Calculations on Hf$_{4}$ZnP (I422, tetragonal) with r2SCAN meta-GGA yield a permittivity at 633 nm (ε1) of 2.8 and a permittivity at 633 nm (ε2) of 14.
Calculations on Mg$_{2}$TiPd$_{3}$ (Cmmm, orthorhombic) with r2SCAN meta-GGA yield a permittivity at 633 nm (ε1) of -3.8 and a permittivity at 633 nm (ε2) of 17.
Calculations on TaNbPt (Fmm2) with r2SCAN meta-GGA yield a permittivity at 633 nm (ε1) of -0.04 and a permittivity at 633 nm (ε2) of 34.
Calculations on LaPd$_{5}$In$_{2}$ (Immm, orthorhombic) with r2SCAN meta-GGA yield a permittivity at 633 nm (ε1) of 3.5 and a permittivity at 633 nm (ε2) of 20.
Calculations on HfMnCo$_{2}$ (Fm$\bar{3}$m, cubic) with r2SCAN meta-GGA yield a permittivity at 633 nm (ε1) of 13 and a permittivity at 633 nm (ε2) of 22.
Calculations on Au$_{2}$BiTe (R$\bar{3}$m, rhombohedral) with r2SCAN+rVV10 yield a permittivity at 633 nm (ε1) of -19 and a permittivity at 633 nm (ε2) of 20.
With r2SCAN meta-GGA, we obtain for Ca$_{2}$PdAu$_{3}$Al$_{4}$ (P$\bar{4}$m2, tetragonal) a permittivity at 633 nm (ε1) of -12 and a permittivity at 633 nm (ε2) of 11.
Calculations on MgRu2Ga2 (P4/mbm) with r2SCAN meta-GGA yield a permittivity at 633 nm (ε1) of -2.7 and a permittivity at 633 nm (ε2) of 15.